hybrid DFT (HSE06) predicts that Cs₂PdAs₂ (space group Cmcm, orthorhombic) has a calculated E_g^dir of 1.86 eV.

r2SCAN+rVV10 predicts that RbAlTi2O6 (space group C2/m) has a ρ of 3.84 g/cm^3, a decomposition energy (negative if stable) of 13 meV per atom and a cohesive energy (E_coh) of 6.35 eV atom⁻¹.

DFT (r2SCAN) predicts that AcPdBi (space group F4̄3m, cubic) has a formation energy per atom of -1.0 eV atom⁻¹.

r2SCAN+rVV10 predicts that CuHgSeI (space group P3m1, trigonal) has a ρ of 6.97 g/cm^3 and a cohesive energy (E_coh) of 2.38 eV atom⁻¹.